Computed values

Q: What does SevenNet-0 (machine-learned potential) give for La3SnO (space group Pm-3m)?
A: The bulk modulus is 67 GPa.

Q: What does GGA-PBEsol give for Ti2TaRe3 (space group P3m1)?
A: The bulk modulus is 263 GPa.